We ran r2SCAN+rVV10 on KSrAl5Ge (potassium strontium aluminum germanide) (P4/nmm, #129) and found that its volume is 23.3 Å³/atom.